DFT results

formula  symmetry  case  method  remark  result
GaInZnO4  R3m  Sb on the Zn site (SbZn)  r2SCAN with HSE06 band edges  an unsure finite-size correction; a charge may not be stable  zero-phonon energy for hole capture at a centre of charge +2 2.21 eV; E_rel (h⁺ capture at q = +2) 0.95 eV; ⟨ħω⟩ (h⁺ capture, initial q = +2) 67 meV; S (Huang–Rhys, lower bound) for h⁺ capture at q = +2 14.1; classical NMP hole-capture barrier (initial charge state +2) 0.42 eV; emission linewidth at 300 K for hole capture by the +2 charge state 0.64 eV
amorphous ternary oxide containing indium and gallium in a mole ratio of 1 to 1  -  In atom (with a share of the trapped electrons; neighbours O at 2.16, 2.20, 2.24, 2.25 and 2.30 Å; nearest metal Ga at 2.95 Å; 3.12 Å from the defect) at an O vacancy holding one H (charge -1; as H on metal; the missing O was bonded to 1 In and 2 Ga; nearest metals Ga at 1.9 Å, Ga at 2.0 Å, In at 2.2 Å, In at 3.1 Å and Ga at 3.2 Å)  LAK ΔSCF on r2SCAN geometries  not checked against measurements; a learned potential made the glass; it may ionize in a larger cell; metals trap two of the electrons, and in HSE06 such forms are almost never as stable as charge +1; without the cell's charged background, about 0.2 eV higher per unit of positive charge  XPS chemical shift ΔE_b of the In 3d level relative to its mean in the defect-free film -0.35 eV